DFT results

Compound, Symmetry, Theory, Transverse elastic wave velocity in the polycrystal [km/s], Elastic Debye temperature θ_D [K], measured
Ba3Sr2N2S2, Cm, HSE06, 1.919, 210.2, -
ordered Al0.4In0.6N, Imm2, PBEsol, 3.551, 498.8, -
O6PbSnSr2, Cm, SevenNet-l3i5+D3(BJ) (machine-learned potential), 2.121, 282.9, -
Sc4Zr2Pd5Pt, C2/m, PBEsol, 2.204, 280.3, -
GaN2Ti, P4/mmm, r2SCAN, 4.776, 740.5, -
Ca2Mg4Pd3Pt, Amm2, PET-OMat-S (machine-learned potential), 1.954, 236.1, -
AuCu2In3Ni3Pd3, P-1, PBEsol, 2.353, 323.1, -
ordered Mo0.25W0.75O2, Pm-3m, HISS, 4.337, 669.4, -
Hg4Mg2S3Se3, P1, PET-OMAD-S (machine-learned potential), 1.491, 169.2, -
ordered BaSb0.5As1.5Bi, P1, PET-OMat-S (machine-learned potential), 1.315, 134.7, -
ordered HfTe0.25Se0.75, C2, PBEsol, 2.523, 308.7, -
ordered Sr0.2Ca0.8O, C2/m, PBEsol, 4.383, 596.5, -
Ca5Se6Sr, C2/m, PBEsol, 2.875, 320.0, -
AgBaP3Si2, P21/m, PBEsol, 2.351, 277.5, -
ordered Cs0.5K1.5AuBi, Pm, Hartree-Fock, 0.973, 92.04, -
open-framework silicon (Si24), -, PBEsol, 4.638, 551.3, "Si (cubic, Fd-3m): transverse speed of sound 5.344 km/s (0 K); Si (diamond, Fd-3m): Debye temperature 625 K (mean value)"